First-principles data

compound & space group & method & remark & result \\
\hline
CoPt₂Te₆ & C2/m & r2SCAN+rVV10 & - & intraband plasma frequency 2.43 eV; RMS Fermi velocity 4.21 ×10⁵ m/s; ρ·λ 39.2 ×10⁻¹⁶ Ω m²; plasma frequency along the direction where it is lowest 2.08 eV; maximum Drude plasma frequency 2.96 eV; product of resistivity and electron mean free path along the most favourable axis 30.2 ×10⁻¹⁶ Ω m² \\
AuTi₃N₂ & P6₃/mmc & DFT (r2SCAN) & - & reflectivity (450 nm) 60 %; reflectivity (550 nm) 56 %; reflectivity (633 nm) 57 %; reflectivity (650 nm) 57 % \\
K₈Cr₄UO₁₈(NO₃)₂ & P-1 & DFT (r2SCAN) & - & C44 17.6 GPa; C55 11.5 GPa; C66 8.9 GPa; C14 -0.7 GPa; C15 -5.6 GPa; C16 -1.4 GPa \\
CaPtAl & Pnma & DFT (r2SCAN) & metallic, and in good metals electrons carry most of the heat & carrier thermal conductivity at 300 K according to the Wiedemann–Franz law 33 W/(m·K); B/G ratio 2.70; longitudinal acoustic velocity 4.30 km s⁻¹; transverse speed of sound 2.14 km s⁻¹; average elastic wave velocity vm 2.40 km s⁻¹; Debye temperature 264 K; theoretical minimum κL 0.65 W/(m·K) \\